{"compound": "SmBi3O4Cl4", "space_group": "Pmm2, No. 25", "method": "derived from HSE06, and from the study of self-trapping (r2SCAN+rVV10, with the carrier's self-interaction removed), with any spin-orbit correction", "remark": "4f levels left out", "theoretical band gap, with any spin-orbit shift, less the depth of the self-trapped hole's level [eV]": 2.56}
{"compound": "Li2Zr4O9", "space_group": "P-3c1", "method": "derived from HSE06, and from the study of self-trapping (r2SCAN, with the carrier's self-interaction removed), with any spin-orbit correction", "theoretical band gap, with any spin-orbit shift, less the depth of the self-trapped hole's level [eV]": 4.11}